{"compound": "Cs₂GaVF₆", "space_group": "R3̄m, No. 166", "method": "HSE06", "theoretical direct band gap [eV]": 3.71}
{"compound": "CsMgRuCl₆", "space_group": "P312, No. 149", "method": "r2SCAN+rVV10 shifted to the HSE06 gap", "theoretical offset of the absorption onset above the band gap [eV]": 0.02, "lowest photon energy with direct absorption coefficient α_dir ≥ 10 μm⁻¹ [eV]": 4.20, "α at 589 nm (direct transitions only) [per μm]": 0.00, "maximum theoretical PV efficiency for a 0.5-micrometer-thick absorber (direct absorption only) [%]": 8.8}
{"compound": "WMoTeSe3", "space_group": "P-6m2", "method": "r2SCAN+rVV10 shifted to the HSE06 gap", "refractive index in the long-wavelength limit": 3.66, "ε∞": 13.4, "n at 589 nm": 4.17, "zero-frequency electronic birefringence Δn(0)": 0.772, "birefringence at a wavelength of 589 nm": 0.954, "lowest photon energy with direct absorption coefficient α_dir ≥ 1 μm⁻¹ [eV]": 1.54}
{"compound": "RbSrCrO₄", "space_group": "P2₁/m, No. 11", "method": "r2SCAN+U", "average spin moment ms per Cr site including the moments it induces [Bohr magnetons]": 1}
{"compound": "InAsSe3", "space_group": "Cmc21", "method": "r2SCAN+rVV10 shifted to the HSE06 gap", "refractive index n along [100] at λ = 589 nm": 5.78, "refractive index nb at 589 nm": 4.50, "refractive index along the c axis at 589 nm": 4.47}
{"compound": "Ti2FeNiRh2Al2", "space_group": "P-4m2", "method": "r2SCAN", "⟨q_Bader⟩(Ti) [e]": 1.45, "⟨q_Bader⟩(Fe) [e]": -0.92, "⟨q_Bader⟩(Ni) [e]": -1.01, "⟨q_Bader⟩(Rh) [e]": -2.21, "⟨q_Bader⟩(Al) [e]": 1.72}
{"compound": "Cs2LiCuCl6", "space_group": "I4/mmm", "method": "HSE06", "theoretical direct band gap [eV]": 1.51, "theoretical Eg (with SOC) [eV]": 1.38}
{"compound": "Li₅MnH₈", "space_group": "Cmmm, No. 65", "method": "r2SCAN", "⟨q_Bader⟩(Li) [e]": 0.88, "⟨q_Bader⟩(Mn) [e]": 0.92, "⟨q_Bader⟩(H) [e]": -0.66}
{"compound": "SrCoPH", "space_group": "P4/nmm, No. 129", "method": "r2SCAN", "magnetic moment per atom [μ_B/atom]": 0.14}
{"compound": "Cs₂Ni₃InF₁₂", "space_group": "R3̄m, No. 166", "method": "r2SCAN+U", "average volume per atom [Å^3/atom]": 15.6}
{"compound": "TaCoZn₂", "space_group": "P4mm, No. 99", "method": "r2SCAN", "average interband dielectric loss factor ε″ over the 800–2500 nm band": 34}
{"compound": "GaAlSb₂", "space_group": "P4̄m2, No. 115", "method": "r2SCAN+rVV10", "formation energy [eV per atom]": -0.22}
{"compound": "AuSb", "space_group": "Cmcm", "method": "r2SCAN+rVV10", "lightness (L*)": 85, "redness (a*)": 1, "colour coordinate b*": 1, "CIELAB chroma C*": 2}
{"compound": "Sr2MnAlO5", "space_group": "Ima2", "method": "r2SCAN+U", "valence-band separation Ev1 − Ev2 within the VBM spin channel [eV]": 0.14}
{"compound": "BaZnGa2Si", "space_group": "Imm2", "method": "r2SCAN", "⟨q_Bader⟩(Ba) [e]": 1.21, "⟨q_Bader⟩(Zn) [e]": -0.04, "⟨q_Bader⟩(Ga) [e]": -0.22, "⟨q_Bader⟩(Si) [e]": -0.73}
{"compound": "ScMgIr", "space_group": "P6̄2m, No. 189", "method": "r2SCAN", "DOS(EF) [per eV per atom]": 0.45}
{"compound": "RbBrCl4", "space_group": "P-1", "method": "r2SCAN+SOC", "spin-splitting energy ΔE (VB) [meV]": 0.00, "linear spin-splitting coefficient for holes [eV Å]": 0.00, "conduction band spin-splitting energy [meV]": 0.00, "k-linear conduction-band spin-splitting coefficient [eV Å]": 0.00}
{"compound": "Zr₂Se", "space_group": "P4/nmm, No. 129", "method": "r2SCAN", "formation energy [eV per atom]": -0.98}
{"compound": "CaLaInSn", "space_group": "F-43m", "method": "r2SCAN", "density of states at the Fermi level with spin-orbit coupling [per eV per atom]": 0.57}
{"compound": "C₁₆H₂₀FeLiN", "space_group": "P1̄, No. 2", "method": "r2SCAN+rVV10", "⟨q_Bader⟩(Li) [e]": 0.87, "⟨q_Bader⟩(Fe) [e]": 0.80, "⟨q_Bader⟩(C) [e]": -0.07, "⟨q_Bader⟩(N) [e]": -1.11, "⟨q_Bader⟩(H) [e]": 0.02}
{"compound": "VFe₁₄Ir", "space_group": "Cmmm, No. 65", "method": "r2SCAN", "average volume per atom [Å^3/atom]": 12.0}
{"compound": "Rb₂Nd(NO₃)₅·4H₂O", "space_group": "Cc, No. 9", "method": "r2SCAN", "shortest H–O bond length [Å]": 0.96, "shortest N–O bond length [Å]": 1.22, "shortest Nd–O bond length [Å]": 2.53, "shortest Rb–O bond length [Å]": 2.84}
{"compound": "Rb4OBrCl", "space_group": "Cmcm", "method": "r2SCAN+rVV10", "formation energy [eV per atom]": -1.68}
{"compound": "AgHg2InTe4", "space_group": "I-42m", "method": "HSE06+SOC", "minimum electron effective mass m*e,min over all directions [m_e]": 0.035, "electron effective mass along the heaviest direction [m_e]": 0.036, "electron density-of-states effective mass [m_e]": 0.029, "conduction-band effective DOS at 300 K [per cm³]": 1.2e+17, "mh* [m_e]": 0.47, "minimum hole effective mass over all directions [m_e]": 0.46}